Calculated properties

According to PBEsol on r2SCAN geometries, Au incorporated on the Si sublattice (Au_Si) in WSi₂ (space group I4/mmm) (remark: not checked against measurements; may not be converged with the cell's size) has a solution energy (against bulk Au and bulk Si) of 2.55 eV. At the HSE06 ΔSCF on HSE06+D3(BJ) geometries level, a Hf atom (bonded to 8 O at 1.92 to 2.75 Å; 2.6 Å into the amorphous HfO2 from the interface) in a stack of a-HfO₂ on monolayer WSe₂ (remark: atoms' shifts narrowly missed their lab check; one small model of the interface; the frozen core made Hf's shifts 21% too large in test molecules) shows a core-level Hf 4f binding-energy shift (relative to the mean line inside the amorphous HfO2) of -0.20 eV. According to DD-RSH-CAM, Au incorporated on the Sn sublattice (Au_Sn) in ordered inverse spinel Zn₂SnO₄ (space group P4₁22) (remark: this charge state isn't settled) has a distance from the Au atom to its nearest neighbour, O (charge +1) of 1.96 Å, a displacement of the Au atom from the lattice site (charge +1) of 0.06 Å, a distance from the Au atom to its nearest neighbour, O (charge 0) of 1.99 Å, a displacement of the Au atom from the lattice site (charge 0) of 0.03 Å, a distance from the Au atom to its nearest neighbour, O (charge -1) of 1.99 Å and a displacement of the Au atom from the lattice site (charge -1) of 0.01 Å. At the r2SCAN-D4//PBE0-D3(BJ) level, the gas-phase reaction GeCl3(NC4H8) → GeCl3 + NC4H8 (NC4H8: pyrrolidino) (remark: not checked against measurements) shows a bond dissociation enthalpy at 298 K of 262.8 kJ/mol. At the CCSD(T)//ωB97X-D3(BJ) level, the formation of Mo(CH₃O)(OH)Cl₃ from MoOCl₃ and CH₃OH via gas-phase addition (remark: not checked against measurements) shows a reaction enthalpy at 298 K of -17.3 kJ/mol. According to r2SCAN molecular dynamics, the recoil ejection of Si(CH3) from the surface of Si(111), with one CH3 on each top Si atom (T = 0 K, supercell area 1.15 nm², one trajectory following a 8.971 eV outward normal recoil of the whole Si(CH₃) species, with its Si atom 2.30 Å deeper than the topmost atom and 3 Si–Si bonds to the surface) has a force pulling the Si(CH3) back (at 120.76 fs) of 0.11 eV/Å and a force pulling the Si(CH3) back (at 152.26 fs) of 0.03 eV/Å. At the rev-vdW-DF2 level, acac adsorbed on Pt(111) (acac: acetylacetonate) shows a shortest bond from adsorbate O to surface Pt of 2.07 Å, a shortest bond from adsorbate C to surface Pt of 2.09 Å, a longest C-C bond length within the adsorbate of 1.54 Å and a longest C-O bond length within the adsorbate of 1.34 Å. At the CCSD(T)//ωB97X-D3(BJ) level, the gas-phase dissociative ionization e⁻ + TiMeCl2 → TiMeCl + Cl⁺ + 2 e⁻ (remark: not checked against measurements) shows a thermochemical threshold energy at 0 K of 17.80 eV. According to B2GP-PLYP-D3(BJ)//ωB97X-D3(BJ), the gas-phase dissociative ionization e⁻ + GeH3Ph → GeH2Ph + H⁺ + 2 e⁻ (remark: not checked against measurements) has a thermochemical threshold energy at 0 K of 17.05 eV. At the rev-vdW-DF2//r2SCAN+rVV10 level, the etch step *PH + HF(g) → F (on 2 In) + *PH-H (HF splitting its H-F bond) on InP(100)-(2×2), ending in P dimers with one H each (1.39 nm² supercell) (remark: not checked against measurements) shows an activation barrier (from the adsorbed state) of 0.58 eV, a transition-state energy (relative to the separated reactants) of 0.25 eV and a reverse barrier of 0.77 eV. According to GGA-PBEsol, a single Ir adatom at an Bi-substituted B-type step of Ir(111), with every second edge atom replaced by Bi (remark: the same calculation in r2SCAN+rVV10 missed its lab check on barriers; the adatom is metastable, as it's lower once it enters or rearranges the surface; it may sink or react before it hops; the added element's arrangement is assumed) has a hopping barrier on the upper terrace of 0.312 eV, a hopping barrier along the step's foot of 1.214 eV, a barrier for descending the step by a hop, from its upper edge of 1.586 eV, a Ehrlich-Schwoebel barrier by a hop (descent saddle less terrace saddle) of 1.163 eV, a barrier for descending the step by exchange, from its upper edge of 0.575 eV and a Ehrlich-Schwoebel barrier by exchange (descent saddle less terrace saddle) of 0.152 eV. According to r2SCAN+rVV10, H₂S on GaN(0001) terminated by a 3:1 mix of NH₂ and NH₃ on the top Ga atoms (intact molecule, surface coverage 0.95 nm^-2) (remark: not checked against measurements; the slab has an unscreened polarization field) has an adsorption energy (negative if bound) of -0.26 eV. According to GGA-PBEsol, wz-Al₀.₈₃Sc₀.₁₇N with a cation-site La concentration of 2.08% (zero stress, one Al₃₉Sc₈LaN₄₈ special quasirandom structure (SQS), single-domain) (remark: not checked against measurements) has an elastic constant C11 of 314 GPa, an elastic constant C12 of 139 GPa, an elastic constant C13 of 122 GPa, an elastic constant C33 of 255 GPa and an elastic constant C44 of 93 GPa. According to RPBE, the Σ3 (77-2)/(1 1 10)[1-10] asymmetric tilt grain boundary in bcc Mo (remark: the same calculation in r2SCAN missed its lab check) has a grain boundary energy of 1.376 J/m². At the r2SCAN+rVV10 level, the reaction O-[C3H9Si]* + SiH(NMe2)3 → O-SiH(NMe2)2* + [C3H9Si]NMe2 (SiH(NMe2)3 = tris(dimethylamino)silane) at a full inhibitor layer of (dimethylamino)trimethylsilane (bound by SiMe3(NMe2) + H* → SiC3H9* + C2H7N; 2.8 per nm²), less one molecule per cell, on a-SiO₂ with a surface OH coverage of 4.1 per nm² (surface cell area 1.45 nm²) (remark: one patch of a glass that a learned potential made; the slab has a lower form) shows a Bader charge of the reacting O atom at the transition state of -1.61 e and a Bader charge of the reacting N atom at the transition state of -1.56 e. According to r2SCAN meta-GGA, wz-GaN with a cation-site Sc concentration of 25% ((0001) film, +3% epitaxial strain, one Ga₃₆Sc₁₂N₄₈ SQS supercell) (remark: not checked against measurements) has a lattice constant a of 3.371 Å and a lattice constant c of 5.066 Å. At the HSE06 hybrid DFT level, the B–vacancy complex (B_Si–Va_N) in β-Si₃N₄ (charge -1, spin 1/2, on the N site with 3 Si at a mean 1.73 Å, about Cs symmetry, nucleus: N with 3 Si at 1.71 to 1.80 Å, 1.8 Å from the atom with the most spin, mean of 2 alike) (remark: this charge is never the stable one) shows a principal ¹⁴N hyperfine value (smallest in size) of 21.3 MHz, a principal ¹⁴N hyperfine value (middle in size) of 21.6 MHz, a principal ¹⁴N hyperfine value (largest in size) of 25.5 MHz and a core-polarization part of the isotropic ¹⁴N hyperfine coupling of -0.79 MHz. At the transition-state theory on r2SCAN+rVV10 level, MoCl5 adsorbed on a full inhibitor layer of methanethiol (bound by MeSH + OH* → CH3S* + H2O; 4.5 per nm²) on a-Al₂O₃ with a surface OH coverage of 7.2 per nm² (surface cell area 1.11 nm²) (remark: not checked against measurements; one patch of a glass that a learned potential made; the slab has a lower form; with estimated vibrations) shows a Arrhenius activation energy of molecular desorption (400 °C) of 1.43 eV, a log10 of the prefactor of molecular desorption in s⁻¹ (400 °C) of 19.4, a log10 of the rate constant of molecular desorption in s⁻¹ (250 °C) of 5.6, a log10 of the rate constant of molecular desorption in s⁻¹ (400 °C) of 8.7 and a log10 of the rate constant of molecular desorption in s⁻¹ (550 °C) of 10.6. According to CCSD(T)//PBE0-D3(BJ), the gas-phase reaction GeMe3(NHMe) → GeHMe3 + HN=CH2 (remark: not checked against measurements) has an activation enthalpy at 298 K (one step) of 321.5 kJ/mol. According to r2SCAN+rVV10//rev-vdW-DF2, the reaction COOH* → CO* + OH* on Si-terminated PtSi(011) (axes b < a < c) (remark: not checked against measurements) has a reaction energy (each species adsorbed separately) of -0.95 eV. According to binary-encounter-Bethe (BEB) theory on Hartree-Fock orbitals with an ωB97M-V threshold, gaseous C2H3Cl (name: chloroethylene) (remark: not checked against measurements) has an electron-impact ionization rate coefficient (Maxwellian electrons, kT = 2 eV) of 1.7e-16 m³/s, an electron-impact ionization rate coefficient (Maxwellian electrons, kT = 3 eV) of 1.5e-15 m³/s, an electron-impact ionization rate coefficient (Maxwellian electrons, kT = 5 eV) of 9.8e-15 m³/s and an electron-impact ionization rate coefficient (Maxwellian electrons, kT = 10 eV) of 5.3e-14 m³/s. At the rev-vdW-DF2//r2SCAN+rVV10 level, the reaction Ti* + NbCl5(g) → [1 Nb in Ti's place, with 1 Cl adsorbed]* + TiCl4(g) at a top Ti atom (originally bonded to 5 O) on (110) face of rutile TiO₂ without adsorbates (1.15 nm² supercell) (remark: not checked against measurements; sensitive to the slab's thickness) shows a reaction energy of the conversion of -0.71 eV. According to PBEsol (partly with r2SCAN force constants) + T-matrix and Boltzmann transport, N at an interstitial site (Nᵢ) in zinc-blende BAs (q = +1, defect density 1×10²⁰ cm⁻³, without phonon-carrier scattering) (remark: the same calculation in r2SCAN missed its lab check on dopants that give free carriers; from a small supercell, whose images affect the defect strongly; rough, as an atom is too loosely held to be harmonic; rough, as its distortion may be an artifact of one k-point) has a reduction of the lattice thermal conductivity at 300 K of 89 % and an added thermal resistivity at 300 K of 6.6 m K/kW. According to LAK on r2SCAN geometries, an H atom (of a hydroxyl; nearest O at 1.003 and 1.60 Å; its O has Ga at 1.89 Å (which has 4 O), In at 2.31 Å (6 O)) at interstitial H (charge -1; as a hydroxyl; nearest metals Ga at 2.3 Å, In at 2.5 Å, Ga at 2.6 Å, In at 2.8 Å and Ga at 2.9 Å) in non-crystalline In–Ga–Zn oxide with [In]:[Ga]:[Zn] = 1:2:1 (remark: such values missed their lab check, which had only other elements; a learned potential made the glass; it may ionize in a larger cell; metals trap two of the electrons, and in HSE06 such forms are almost never as stable as charge +1; includes a lasting rearrangement of the glass) has a quadrupole coupling C_Q of ²H of 0.178 MHz and a field-gradient asymmetry η of 0.18.